DFT results

Within r2SCAN+D3(BJ), Pd3Cu2 in I4/mmm is found to have an electronic density of states near the Fermi level (within about 0.4 eV) of 1.002 states/eV per atom. the CsSrBr3(11-20) surface in R3c (12.5 Å thick film) was studied in DFT (PBEsol), where its VBM depth below vacuum equals 6.52 eV. the Pd3S2(10-11) surface in R32 (4.4 Å thick film) was studied in r2SCAN meta-GGA, where its surface energy γ equals 0.66 J/m². Within DFT (PBEsol), a neutral vacancy on the palladium sublattice (VPd) (site 2 of 5) in Mg3Pd12Al in P4/mmm (32-atom supercell, referenced to the pure elements) is found to have a formation energy E_f of 1.23 eV. A neutral Se vacancy (site 3 of 9) in Pt5Se9Te in P3m1 (45-atom cell) was studied in HSE12s, where its electronic density of states near the Fermi level (within about 0.4 eV) equals 0.163 states/eV per atom. Within DFT (PBEsol), Ge substituting for Al (site 2 of 4) in In3GaAl4P8 in P3m1 (1 in 12) (remark: doubtful) is found to have a total spin magnetic moment of the cell of 0.250 Bohr magnetons and a largest local spin magnetic moment μ_spin of 0.036 Bohr magnetons. Within HSE06 hybrid DFT, a neutral Zn-on-Cu antisite in H6Cu3ZnO6Cl2 in P-3m1 (36-atom cell, from the pure elements) (remark: doubtful: it includes the strain energy of another functional's geometry) is found to have a formation energy E_f of -1.40 eV. Within HSE06 hybrid DFT, a germanium dopant on an indium site (GeIn) (site 1 of 2) in Pd3InAs in P1 (1/6 substitution) (remark: doubtful: it includes the strain energy of another functional's geometry) is found to have a ΔE_sub of 0.26 eV. An aluminum dopant on a zinc site (AlZn) in Fr2ZnSe2 in Ibam (1/6 substitution) was studied in r2SCAN meta-GGA, where its ΔE_sub equals 0.86 eV. Within WC, the Pb2SeTe(1 0 0) surface in Pmn21 (4.5 Å thick film) is found to have a VBM depth below vacuum of 4.77 eV. Hf substituting for Nb in NbRhCu4 in F-43m (1 in 4) was studied in r2SCAN-L, where its ΔE_sub equals -1.10 eV. Within HSE06 hybrid DFT, Ni2GeO4 in I41/amd is found to have a calculated largest gap near E_F of 3.750 eV, a calculated E_LUMO − E_HOMO of 3.750 eV and a largest local spin magnetic moment μ_spin of 1.710 Bohr magnetons. As measured, Ni2GeO4 (spinel, Fd-3m) has an ordered moment of 2.2 μB (for Ni, neutron diffraction). Within DFT-LDA, a neutral vacancy on the nitrogen sublattice (VN) in Zr6NO2 in Pnnm (36 atoms per supercell) is found to have an electronic density of states near the Fermi level (within about 0.4 eV) of 0.624 states/eV per atom. Mg substituting for W in CaWO4 in I41/a (1 in 8) was studied in r2SCAN meta-GGA, where its ΔE_sub equals 9.08 eV. Within rVV10, an iron dopant on a molybdenum site (Fe_Mo) (next to 4 S and 2 Se) in Mo3VS4Se4 in Imm2 (1/6 substitution) is found to have a ΔE_sub of 1.18 eV. Neutral antisite rhodium on the gold sublattice (RhAu) in Mg2RhAu in Fm-3m (32 atoms per supercell) was studied in r2SCAN meta-GGA, where its mean outward NN displacement Δr around the defect equals -0.068 Å and its largest displacement of a host atom equals 0.068 Å.